Within r2SCAN+rVV10 with HSE06 band edges, Aea2 Si2CN4(100) on Fm-3m PbS(110) is found to have a barrier height for holes going from Si2CN4 to PbS of -1.83 eV and a barrier height for electrons going from PbS to Si2CN4 of 3.49 eV. L-Mg2NF(101) on hexagonal LiO(0001) was studied in r2SCAN+rVV10, where its ideal work of separation equals 1.26 J m-2, its shortest interatomic distance across the interface equals 2.00 Å and its interface dipole potential equals 0.652 eV. Within r2SCAN+rVV10, Fd-3m C(100) on Fd-3m Si(100), fit 4 is found to have an ideal work of separation of 4.55 J m-2 and a shortest interatomic distance across the interface of 1.86 Å. Within r2SCAN+rVV10, P63mc CdSe(10-10) on F-43m InP(111)A, fit 2 is found to have an ideal work of separation of 0.924 J m-2, a shortest interatomic distance across the interface of 2.51 Å and an interface dipole potential of 0.859 eV. the tetragonal HfH2(101)/orthorhombic AlGaN2(100) [wurtzite (11-20)] interface was studied in r2SCAN+rVV10 with HSE06 band edges (remark: this method failed a lab check: a barrier's change between two metals on one substrate), where its Schottky barrier height for electrons equals 1.88 eV and its Schottky barrier height for holes equals 2.51 eV. monoclinic Nb2Se3(10-1) on cubic Xe(110) was studied in r2SCAN+rVV10 (remark: this method failed a lab check: work of separation), where its ideal work of separation equals 0.137 J m-2. Fd-3m Ge(111) on P63mc InN(10-10) was studied in r2SCAN+rVV10 with HSE06 band edges, where its barrier height for holes going from Ge to InN equals 1.43 eV and its barrier height for electrons going from InN to Ge equals 1.42 eV. Within DFT (r2SCAN), amorphous SiO2/HfO2 with a mixed-oxide dipole layer (75% Nb, 25% Zr) (remark: a learned potential made the glass) is found to have a threshold voltage shift ΔV_th of -0.156 V, an extra thickness of 3.19 Å and a formation energy E_f per cation (crystalline oxide reference) of 0.098 eV. Within r2SCAN+rVV10, hexagonal Hf2S(0001) on cubic Fe(100) is found to have an ideal work of separation of 3.93 J m-2, a shortest interatomic distance across the interface of 2.56 Å and a work function of Hf2S minus that of Fe of 0.670 eV. Within r2SCAN+rVV10, a film of Re(0001) on TaN-terminated ε-Fe2N-type Ta2N(10−11) is found to have an ideal work of separation of 3.59 J m-2, an effective work of adhesion min(W_sep, 2γ_metal) of 3.59 J m-2, a θ_c of 83.2 ° and an interface spacing of 2.11 Å. the trigonal Ti2O(0001)/SiO2(101) [P41212] interface was studied in r2SCAN+rVV10 with HSE06 band edges (remark: this method failed a lab check: a barrier's change between two metals on one substrate), where its Schottky barrier height for electrons equals 2.05 eV and its Schottky barrier height for holes equals 5.50 eV. tetragonal WB(001) on mullite-type Bi2Al4O9(010) was studied in r2SCAN+rVV10 (remark: this method failed a lab check: work of separation), where its ideal work of separation equals 0.624 J m-2. cubic YMg(100) on cubic CaO(100) was studied in r2SCAN+rVV10, where its shortest interatomic distance across the interface equals 2.45 Å and its interface dipole potential equals 2.82 eV. Within r2SCAN+rVV10, P21/m Ta2Se3(10-1) on R-3m AgInO2(01-12) is found to have a shortest interatomic distance across the interface of 2.24 Å and an interface dipole potential of -0.164 eV. zirconium monoboride (R-3m, no. 166) was studied in r2SCAN+rVV10, where its work of adhesion to Mg(0001) (r2SCAN+rVV10) equals 2.67 J m-2, its interface energy with Mg(0001) (r2SCAN+rVV10) equals 0.02 J m-2 and its ratio of work of adhesion to work of cohesion for the interface with Mg(0001) (DFT, r2SCAN+rVV10) equals 1.882. Within r2SCAN+rVV10, C2/m CuAl(001) on Pm-3m Ca3PN(110) is found to have a shortest interatomic distance across the interface of 1.93 Å and an interface dipole potential of 2.53 eV. Within r2SCAN+rVV10 with HSE06 band edges, the C-type Lu2Si2O7(010)/tetragonal SnO2(110) heterojunction is found to have a barrier height for holes going from Lu2Si2O7 to SnO2 of 0.398 eV and a barrier height for electrons going from SnO2 to Lu2Si2O7 of 4.27 eV. cubic ErSb(100) on face-centered cubic Au(111), fit 3 was studied in r2SCAN+rVV10, where its ideal work of separation equals 1.62 J m-2, its shortest interatomic distance across the interface equals 2.72 Å and its work function of ErSb minus that of Au equals -1.08 eV. Within HSE06 with r2SCAN's spin-orbit shift, Mo0.25W0.75Te2 on SnS2 (remark: unreliable, as it has next to no gap) is found to have a computed energy gap of SnS2 of 2.46 eV and a computed energy gap of Mo0.25W0.75Te2 of 1.22 eV. P-43m Cu3VSe4(110) on R3c BiAlO3(11-20) was studied in r2SCAN+rVV10 with HSE06 band edges, where its barrier height for holes going from Cu3VSe4 to BiAlO3 equals 1.50 eV and its barrier height for electrons going from BiAlO3 to Cu3VSe4 equals -0.488 eV. Within r2SCAN+rVV10, a film of Pd(001) on ZrO2(−111) (baddeleyite type) is found to have an interface spacing of 1.57 Å. Within r2SCAN+rVV10, double-layer CrP2S7 is found to have a normal interface stiffness (K_nn) of 32.0 GPa/nm, a shear-mode force constant per unit area of 6.84 GPa/nm and a vertical distance between the layers' facing surface atoms of 2.69 Å. Within r2SCAN+rVV10, CaF2-type NiSi2(110) on hexagonal Ru(10-11), fit 3 is found to have an ideal work of separation of 4.46 J m-2, a shortest interatomic distance across the interface of 2.29 Å and a work function of NiSi2 minus that of Ru of -0.359 eV. Within r2SCAN+rVV10 with HSE06 band edges, Sn(100)/1L-MoSSe (S side down) (remark: this method failed a lab check: a barrier's change between two contacts, against spectra) is found to have a Schottky barrier height for electrons of 0.367 eV and a Schottky barrier height for holes of 1.58 eV.